{"compound": "Mo1 O12 Y6", "space_group": "R-3, no. 148", "system": "vacancy-mediated O self-diffusion, ion charge: -2, path: the easiest", "method": "r²SCAN on a learned potential's paths", "remark": "The barrier in all three directions came out 0.07 eV below that of the easiest path, which can't be so. The two calculations differ in their size corrections or in the hops that they took to DFT, and both are that unsure", "Em [eV]": 0.83}
{"compound": "Au1 Ga2 Sc2(100) surface", "space_group": "P4/mbm, no. 127", "system": "outermost layer a half layer of Au, subsurface Ga", "method": "r2SCAN meta-GGA", "vertical relaxation of surface gold (negative towards the centre of the slab) [Å]": -0.34}